Simulation summary

1. Sr2ZnGeSi2 (P63/mmc): r2SCAN permittivity at 633 nm (ε1) 6.0, permittivity at 633 nm (ε2) 12
2. Pd$_{6}$Ag$_{5}$Sb (No. 71): r2SCAN permittivity at 633 nm (ε1) -8.8, permittivity at 633 nm (ε2) 16
3. La3Ir4Al7 (C2/m): r2SCAN permittivity at 633 nm (ε1) -3.2, permittivity at 633 nm (ε2) 22
4. Ba2MgAu4In3 (P-4m2): r2SCAN permittivity at 633 nm (ε1) -8.8, permittivity at 633 nm (ε2) 18
5. LaNiAl3 (Pnma): r2SCAN permittivity at 633 nm (ε1) 2.5, permittivity at 633 nm (ε2) 22
6. Pt2AsTe (R3m): r2SCAN+rVV10 permittivity at 633 nm (ε1) -13, permittivity at 633 nm (ε2) 20
7. dinickel boride (No. 62): r2SCAN permittivity at 633 nm (ε1) -2.4, permittivity at 633 nm (ε2) 25
8. Pd$_{8}$Cu$_{2}$Bi (No. 12): r2SCAN permittivity at 633 nm (ε1) -9.0, permittivity at 633 nm (ε2) 20
9. Fe$_{6}$CoPd (No. 166): r2SCAN permittivity at 633 nm (ε1) -4.0, permittivity at 633 nm (ε2) 21
10. Mg4Zn3Sn (P4/mmm): r2SCAN permittivity at 633 nm (ε1) -23, permittivity at 633 nm (ε2) 21
11. RuRh$_{2}$Al$_{8}$ (No. 71): r2SCAN permittivity at 633 nm (ε1) 11, permittivity at 633 nm (ε2) 12
12. ordered Hf$_{0.5}$Zr$_{0.5}$ (No. 12): r2SCAN permittivity at 633 nm (ε1) -0.79, permittivity at 633 nm (ε2) 31
13. LaMg$_{9}$Ag$_{3}$ (No. 12): r2SCAN permittivity at 633 nm (ε1) -16, permittivity at 633 nm (ε2) 18
14. Mg3PdIn3 (P63/mmc): r2SCAN permittivity at 633 nm (ε1) -20, permittivity at 633 nm (ε2) 25
15. PdCuAg (No. 63): r2SCAN permittivity at 633 nm (ε1) -6.9, permittivity at 633 nm (ε2) 15
16. Sc$_{3}$NiRh (No. 11): r2SCAN permittivity at 633 nm (ε1) -0.87, permittivity at 633 nm (ε2) 19
17. ScPt2Cu (Pmmm): r2SCAN permittivity at 633 nm (ε1) -1.9, permittivity at 633 nm (ε2) 24
18. CaScSe2 (P4/nmm): r2SCAN permittivity at 633 nm (ε1) 1.3, permittivity at 633 nm (ε2) 1.2
19. Zr$_{2}$PtAl$_{2}$ (No. 127): r2SCAN permittivity at 633 nm (ε1) 5.7, permittivity at 633 nm (ε2) 24
20. Ag$_{4}$In$_{2}$Al (No. 8): r2SCAN permittivity at 633 nm (ε1) -22, permittivity at 633 nm (ε2) 20
21. Al$_{8}$BC$_{5}$ (No. 166): r2SCAN permittivity at 633 nm (ε1) 4.2, permittivity at 633 nm (ε2) 0.85
22. BaCaZn$_{3}$ (No. 63): r2SCAN permittivity at 633 nm (ε1) -13, permittivity at 633 nm (ε2) 8.2
23. Th$_{2}$Fe$_{17}$ (No. 166): r2SCAN permittivity at 633 nm (ε1) 0.15, permittivity at 633 nm (ε2) 24
24. Sc2FeCuC (P4/mmm): r2SCAN permittivity at 633 nm (ε1) 3.9, permittivity at 633 nm (ε2) 13
25. YZrZn4 (Pmmm): r2SCAN permittivity at 633 nm (ε1) -5.2, permittivity at 633 nm (ε2) 14
26. Ca3Pd4Si4 (I-43m): r2SCAN permittivity at 633 nm (ε1) -2.9, permittivity at 633 nm (ε2) 17
27. Y3GeSe2 (Immm): r2SCAN permittivity at 633 nm (ε1) 7.0, permittivity at 633 nm (ε2) 7.2
28. ordered Ba$_{0.5}$Sr$_{0.5}$In$_{3}$ (No. 187): r2SCAN permittivity at 633 nm (ε1) -11, permittivity at 633 nm (ε2) 16
29. ScHf3Ge4 (Pm): r2SCAN permittivity at 633 nm (ε1) 3.1, permittivity at 633 nm (ε2) 20
30. Y$_{2}$AuAl$_{8}$ (No. 123): r2SCAN permittivity at 633 nm (ε1) 5.0, permittivity at 633 nm (ε2) 23
31. Ni$_{3}$Pd$_{3}$Sn$_{2}$ (No. 47): r2SCAN permittivity at 633 nm (ε1) -12, permittivity at 633 nm (ε2) 29
32. La$_{6}$GeSb$_{2}$S$_{3}$ (No. 12): r2SCAN+rVV10 permittivity at 633 nm (ε1) 6.6, permittivity at 633 nm (ε2) 6.2